DFT results

CuMg₃₀TiO₃₂ in P4/mmm; r2SCAN+U; volume 9 Å³/atom
K₂BaFeO₄ in I-4; r2SCAN+U; distance to the next valence band of its spin 0.01 eV
Mo6Ni6C in Fd-3m; r2SCAN meta-GGA; reflectance (450 nm) 61 %; reflectance (550 nm) 61 %; reflectance (633 nm) 68 %; reflectance (650 nm) 69 %
Mg4TaRh5 in P4/mmm; r2SCAN meta-GGA; reflectance (450 nm) 49 %; reflectance (550 nm) 52 %; reflectance (633 nm) 54 %; reflectance (650 nm) 56 %
Li₂La₂Ge₃ in Cmcm; r2SCAN meta-GGA; colour CIELAB (L*) 74; colour CIELAB (a*) 0.00; colour CIELAB (b*) 1; colour CIELAB (C*) 1
MgIr₃B₂ in P6/mmm; r2SCAN meta-GGA; mean Bader charge (Mg) 1.67 e; mean Bader charge (Ir) -0.64 e; mean Bader charge (B) 0.13 e
Hf₄NbIr₃ in I4/mmm; r2SCAN meta-GGA; mean interband ε2 from 800 to 2500 nm 48
Sc₂InIrO₈ in Cmmm; r2SCAN meta-GGA; nearest neighbours (Ir–O) 1.89 Å; nearest neighbours (In–O) 2.03 Å; nearest neighbours (Sc–O) 2.03 Å